Calculated properties

crystal  space group  case  method  remark  result
MoSi2  I4/mmm  free-standing 1.78 nm thick (101) film, 18 atomic layers, both faces Si-terminated and cut 0.99 Å above the next Mo layer, 300 K, current along [010]  r2SCAN  not checked against measurements  G_ball/W (ΔEF = -0.2 eV) 9.74 G₀/nm; G_ball/W (ΔEF = -0.1 eV) 8.34 G₀/nm; G_ball/W (ΔEF = +0.1 eV) 7.74 G₀/nm; G_ball/W (ΔEF = +0.2 eV) 6.72 G₀/nm
adsorbed Si2H6 on bare Pt(111)  -  coverage 0.94 per nm², reacted: split into 2 × SiH (on Pt) and 4 × H (on Pt), 4 Si-H and 1 Si-Si bonds opened  vdW-DF2  -  shortest Si-Pt bond length between adsorbate and surface 2.31 angstrom
reactant complex of the gas-phase reaction Al(CH3CH(CH3)O)(CH3)2 + SiCl(OSiH3)3 → Al(CH3)2Cl + Si(OSiH3)3(OCH(CH3)2)  -  singlet; second reactant: a molecular model of a chloride; surface modeled: silica  ωB97X-D3(BJ)  -  r_Al–O (bond cleaved in the reaction) 1.84 angstrom; Al-O MBO (bond broken on reaction) 0.63; r_Si–Cl (bond cleaved in the reaction) 2.09 angstrom; Si-Cl MBO (bond broken on reaction) 1.06; Al–Cl distance (bond formed in the reaction) 4.05 angstrom; Mayer bond index of the Al-Cl bond that the reaction creates 0.00
amorphous InGaZnO_x (In/Ga/Zn molar ratio 4/2/3)  -  In atom (bonded to 5 O and 1 H; to 6 O without the defect; 1.90 Å from the defect) at an O vacancy holding one H (charge +1; as H on metal; the missing O was bonded to 3 In and 1 Zn; nearest metals In at 2.1 Å, In at 2.3 Å, Zn at 2.4 Å, In at 2.7 Å and Zn at 3.1 Å)  r2SCAN  not checked against measurements; a learned potential made the glass; without the cell's charged background, about 0.2 eV higher per unit of positive charge; with the core hole its sign may differ  initial-state indium 1s core-electron binding energy minus its mean value in the film without defects -0.08 eV; ΔEB(In 1s, initial state) with respect to the same site in the defect-free cell 0.47 eV